harmonic transition-state theory on r2SCAN+rVV10//rev-vdW-DF2 gives the reaction Ru(CH2CHCHCH2)(PhEt)* → Ru(CH2CHCHCH2)* + PhEt* on Ru(0001) precovered with 3.8 NH per nm² (1.59 nm² cell, PhEt: ethylbenzene) (remark: the same calculation in rev-vdW-DF2 missed its lab check on clean surfaces' barriers; may be too fast, as any rise to the separated fragments isn't counted) a log10(sr) at 300 °C, with sr the reactive sticking coefficient without blocking by the layer of 0.0.
harmonic transition-state theory on optB88-vdW//rev-vdW-DF2 predicts that the dissociation of adsorbed O2 into 2 O adatoms on Rh(111) with CH2CHCH2 preadsorbed at 3.0 nm⁻² (1.01 nm² cell) (remark: the same calculation in rev-vdW-DF2 missed its lab check on clean surfaces' barriers; any barrier to entering the layer is left out) has a log10(sr) at 300 °C, with sr the reactive sticking coefficient without blocking by the layer of 0.0.
harmonic transition-state theory on optB88-vdW//rev-vdW-DF2 gives MoOCl4* → MoCl4* + O* on Mo(110) precovered with 7.1 CH3/nm² (1.12 nm² cell) (remark: the same calculation in rev-vdW-DF2 missed its lab check on clean surfaces' barriers; the barrier may be too high, as the path starts above the reactants' lowest state; the layer rearranges into a higher form than its reference, and a lower one may exist; may be too fast, as any rise to the separated fragments isn't counted) a log10(sr) at 300 °C, with sr the reactive sticking coefficient without blocking by the layer of 0.0.
harmonic transition-state theory on RPBE//rev-vdW-DF2 gives the reaction Al(CH3CH(CH2)CH3)3* → Al(CH3CH(CH2)CH3)2* + CH3CH(CH2)CH3* on Al-terminated θ-CuAl2(001) precovered with 15.9 Al per nm² (1.83 nm² cell) (remark: the surface itself rearranges; no saddle was found on the path; may be too fast, as any rise to the separated fragments isn't counted) a log10 of the reaction probability per gas-surface collision at 300 °C of -8.6.